First-principles data

According to HSE06, rhombohedral AgTaCl₆ in R3̄, rhombohedral has a computed width of the largest electronic gap close to EF of 3.128 eV and a computed electronic gap between occupied and empty levels of 3.128 eV.
At the r2SCAN0 level, orthorhombic InGa₅P₆ in Pmm2, orthorhombic shows a computed width of the largest electronic gap close to EF of 3.056 eV and a computed electronic gap between occupied and empty levels of 3.056 eV.
At the HSE06+D3(BJ) level, monoclinic ordered W₀.₂₅Mo₀.₇₅STe in Cm, monoclinic shows a computed width of the largest electronic gap close to EF of 0.965 eV and a computed electronic gap between occupied and empty levels of 0.965 eV.
At the HSE06 level, a neutral In_Ga center (site 3 of 3) in orthorhombic ordered In₀.₅Ga₀.₅As₀.₅Sb₀.₅ in Pmm2, orthorhombic (simulation box of 24 atoms) shows a computed width of the largest electronic gap close to EF of 0.247 eV and a computed electronic gap between occupied and empty levels of 0.247 eV.
According to HSE06, zinc on the boron site (site 2 of 2) in orthorhombic CaB4O7 in Pmn2_1 (1 in 16) has a computed width of the largest electronic gap close to EF of 6.085 eV, a computed electronic gap between occupied and empty levels of 1.776 eV, a cell spin magnetic moment of 1 Bohr magnetons and a highest spin moment of any atom of 0.351 Bohr magnetons.
According to RS-DDH, orthorhombic Ag₃AsS₄ (silver thioarsenate) in Pmn2₁, orthorhombic (remark: doubtful) has a computed width of the largest electronic gap close to EF of 1.488 eV.
According to TASK, Te substituting for Se in Cd6S5Se in P2/m (1 in 4) has a computed width of the largest electronic gap close to EF of 0.693 eV and a computed electronic gap between occupied and empty levels of 0.693 eV.
As measured, ZnTiO3 (R-3) has a band gap of 3.1 eV. At the r2SCAN0 level, ilmenite-type zinc metatitanate shows a computed width of the largest electronic gap close to EF of 5.965 eV and a computed electronic gap between occupied and empty levels of 5.965 eV.
According to BEEF-vdW, BiSb3S6 in P21/m has a computed width of the largest electronic gap close to EF of 0.953 eV and a computed electronic gap between occupied and empty levels of 0.953 eV.
According to HSE06, monoclinic K₂H₂VOF₅ in C2/c, monoclinic has a computed width of the largest electronic gap close to EF of 3.590 eV, a computed electronic gap between occupied and empty levels of 3.590 eV and a highest spin moment of any atom of 1.634 Bohr magnetons.
According to r2SCAN, a Ti_Ta center in tetragonal KNaLaTaO₅ in P4/nmm, tetragonal (substitution level 1/4) has a computed width of the largest electronic gap close to EF of 3.715 eV and a computed electronic gap between occupied and empty levels of 0.211 eV.
At the CAM-B3LYP level, monoclinic MoS₂Cl₃ in P2₁/c, monoclinic shows a computed width of the largest electronic gap close to EF of 5.133 eV and a computed electronic gap between occupied and empty levels of 5.133 eV.
According to HSE06, orthorhombic ordered Sn₀.₂₅Si₀.₂₅Ge₀.₅ in C222, orthorhombic has a computed width of the largest electronic gap close to EF of 0.898 eV and a computed electronic gap between occupied and empty levels of 0.898 eV.
When undoped MgTiO3 (geikielite, R-3) is measured, the band gap is 3.7 eV. According to HSE06, a Ga_Ti center in geikielite (magnesium metatitanate) in R3̄, rhombohedral (substitution level 1/8) has a computed width of the largest electronic gap close to EF of 4.704 eV, a computed electronic gap between occupied and empty levels of 0.000 eV, a cell spin magnetic moment of 1 Bohr magnetons and a highest spin moment of any atom of 0.209 Bohr magnetons.
Experiment gives undoped HgSe (F-43m) a band gap of 0.0 eV (zero-gap material). At the HSE06 level, a Li_Hg center in tetragonal HgSe (mercuric selenide) in P4₂/mnm, tetragonal (substitution level 1/16) shows a computed width of the largest electronic gap close to EF of 0.277 eV and a computed electronic gap between occupied and empty levels of 0.000 eV.
At the vdW-DF2 level, Pt2S3Se in P3m1 shows a computed width of the largest electronic gap close to EF of 0.334 eV and a computed electronic gap between occupied and empty levels of 0.334 eV.